Calculated properties

r2SCAN+rVV10 gives the band of the O-C stretch of CH2 bonded to C and O (mixed with the C-C stretch of CH3 bonded to C; one mode per cell) at the reacting site after the step O-H* + SiMe3(OEt) → O-SiMe2(OEt)* + CH4 on α-cristobalite SiO2(101) slab bearing 4.9 single silanols (≡Si-OH) per square nanometer of surface (computational cell 1.6 nm² in area) (remark: the product may have lower forms) a mean bond length ⟨r⟩ of the stretching bonds of 1.449 Å, an axial component of the bond's Cartesian interatomic force constant of 16.4 eV/Å² and a contribution of the assigned motion to the band of 56 %.